DFT results

## ordered InSe0.5S0.5 [#156], two-dimensional crystal, 4 layers thick
PBEsol+D3(BJ) results
remark: doubtful
E_vac − E_VBM: 5.90 eV

## Li3AgPCl [#160], (11-20) slab, 10.6 Å thick
WC results
E_vac − E_VBM: 4.40 eV

## beta-HgS, (110) slab, 4.2 Å thick
r2SCAN meta-GGA results
E_vac − E_VBM: 5.75 eV
expt.: HgS (phase not stated): ionisation energy 5.9 eV (photoelectric threshold)

## ordered Cd0.5Zn0.5O [#156], (11-20) slab, 6.9 Å thick
DFT (PBE) results
E_vac − E_VBM: 5.82 eV

## Hf2SnS3Se3, two-dimensional crystal
SCAN results
E_vac − E_VBM: 6.24 eV

## Ga2SeS [R3m], sheet, 1 layer
HSE06@PBE results
remark: doubtful
E_vac − E_VBM: 6.44 eV

## BeZn2S2Se [#44], (010) slab, 22.2 Å thick
r2SCAN meta-GGA results
E_vac − E_VBM: 6.07 eV

## 14H-CdI2, two-dimensional crystal, 3 layers thick
PBEsol+D3(BJ) results
E_vac − E_VBM: 6.17 eV

## SbAsI6 [#146], two-dimensional crystal, 1-layer
revPBE+D3(BJ) results
E_vac − E_VBM: 5.93 eV

## rutile GeO2 [#136], (100) slab, 13.3 Å thick
DFT-LDA results
E_vac − E_VBM: 8.43 eV

## InAs, (110)-oriented film, ~11 Å thick, outermost As replaced by Sb
DFT-LDA results
E_vac − E_VBM: 4.67 eV

## orthorhombic FeSe2, (010) slab, 11.6 Å thick
HSEsol results
remark: doubtful
E_vac − E_VBM: 5.49 eV

## ZrSn2S6 [#12], two-dimensional crystal, 2 layers thick
DFT-LDA results
E_vac − E_VBM: 6.71 eV

## AlN [Fm-3m], (110) surface, 12.9 Å film
PBE0@PBE results
E_vac − E_VBM: 5.89 eV
expt.: AlN (P63mc): ionisation energy 9.5 eV (air-exposed epitaxial film, unchanged after sputter and anneal, synchrotron ARUPS)

## 3R-ZrCl2 [#160], two-dimensional crystal, 3 layers thick
HSE06@PBE results
E_vac − E_VBM: 4.07 eV

## alpha-NaS, (10-10) slab, 17.7 Å thick
HSE06 hybrid DFT results
E_vac − E_VBM: 4.43 eV